Simulation summary

Task: estimate the HISS result for trigonal S3 Si1 Tl1 in P-31m, no. 162 ((0001) plane strained biaxially by +1.5%).
Answer: theoretical lowest direct band-gap energy E_dir 1.735 eV

Q: What does B3LYP give for CdI2-type silicon disulfide (+2.25% strain applied along the [11-20] axis)?
A: The theoretical lowest direct band-gap energy E_dir is 3.361 eV.

Q: What does LC-ωPBE give for cubic cesium platinide (Cs2Pt) in Fm-3m, no. 225?
A: The theoretical lowest direct band-gap energy E_dir is 6.260 eV.

Q: What does HSE give for monoclinic Ca1 Hf1 K2 S4 in P2/m, no. 10?
A: The theoretical lowest direct band-gap energy E_dir is 2.261 eV.

Q: What does r²SCAN give for tetragonal Au1 Cu1 Ge1 Se4 Zn1 in I-4, no. 82 (with the lattice vectors of CuAuZnGeS4)?
A: The theoretical lowest direct band-gap energy E_dir is 0.531 eV.

Task: estimate the evGW0@r2SCAN result for tetragonal As2 Br1 I1 Zn4 in I-4, no. 82 ((100) plane strained biaxially by +0.8%).
Answer: theoretical lowest direct band-gap energy E_dir 2.460 eV

Task: estimate the DD-r2SCANH result for rhombohedral boron monoselenide (BSe) in R-3m, no. 166 ((0001) plane strained biaxially by -0.8%) (remark: doubtful: the cell may not be fully relaxed).
Answer: theoretical lowest direct band-gap energy E_dir 4.208 eV

Task: estimate the HSE result for tetragonal In2 O5 Pb3 Se1 in P4/mmm, no. 123.
Answer: theoretical lowest direct band-gap energy E_dir 1.382 eV